DFT results

We ran r2SCAN+rVV10 on BaZrSe3 (barium zirconium selenide) in No. 62 and found that its m_e*[010] is 0.38 m_e, its electron effective mass along a is 1.2 m_e and its electron mass parallel to the c-axis is 1.6 m_e.
We ran r2SCAN on SrMgF4 in P21/c and found that its effective electron mass at 8° to the a direction is 0.50 m_e, its m_e*[010] is 0.53 m_e and its electron mass 8° off the ab-plane normal is 0.54 m_e.
We ran r2SCAN+rVV10 on 1T-platinum disulfide and found that its in-plane (ab) electron effective mass is 0.34 m_e and its electron mass parallel to the c-axis is 0.36 m_e.
When Cl2CrFIn in No. 123 is calculated with r2SCAN+U, the in-plane (ab) electron effective mass is 0.55 m_e and the electron mass parallel to the c-axis is 7.5 m_e.
When Ca4H14Mg3 in No. 189 is calculated with r2SCAN, the in-plane (ab) electron effective mass is 1.4 m_e and the electron mass parallel to the c-axis is 0.72 m_e.
When Bi2NpTe6Tl3 in No. 12 is calculated with r2SCAN+rVV10, the m_e* (12° from [10−1]) is 0.11 m_e, the m_e*[010] is 0.46 m_e and the m_e* (16° from [101]) is 0.64 m_e.
We ran r2SCAN+rVV10 on C16H16CuO4 in No. 2 and found that its electron effective mass along a is 13 m_e.
We ran r2SCAN on TmSeF in Pnma and found that its electron effective mass along a is 0.67 m_e, its m_e*[010] is 2.1 m_e and its electron mass parallel to the c-axis is 17 m_e.
We ran r2SCAN+rVV10 on KPuSn2Cl8 in P-1 and found that its effective electron mass m*_e (∥ [1−10]) is 4.0 m_e.
We ran r2SCAN+U on F6FeGe in No. 2 and found that its electron mass 11° off the ab-plane normal is 0.57 m_e, its electron effective mass at 11° from the normal to the ac plane is 0.62 m_e and its effective electron mass at 10° to the a direction is 0.66 m_e.
We ran r2SCAN+U on FePaV2O8 in Cm and found that its m_e*[010] is 4.6 m_e, its electron effective mass m* parallel to the reciprocal axis a* is 5.3 m_e and its electron mass parallel to the c-axis is 15 m_e.
When CuC10N2H6Br6 in P-1 is calculated with r2SCAN+rVV10, the electron effective mass in a direction tilted 10 degrees from the c axis is 14 m_e and the effective electron mass at 7° to the a direction is 19 m_e.
When O6PtScTa in No. 102 is calculated with r2SCAN, the in-plane (ab) electron effective mass is 0.69 m_e and the electron mass parallel to the c-axis is 0.75 m_e.
When BeCs2Rb2Sb2 in No. 166 is calculated with r2SCAN+rVV10, the in-plane (ab) electron effective mass is 0.30 m_e and the electron mass parallel to the c-axis is 0.32 m_e.
When C3H2Cl3N3 in No. 14 is calculated with r2SCAN+rVV10, the electron mass 5° off the ab-plane normal is 1.8 m_e, the m_e*[010] is 7.8 m_e and the effective electron mass at 5° to the a direction is 7.9 m_e.
We ran r2SCAN on AsBaF5 in No. 2 and found that its electron mass 20° off the ab-plane normal is 3.3 m_e, its m_e* (19° from [110]) is 3.7 m_e and its effective electron mass at 29° to the a direction is 9.3 m_e.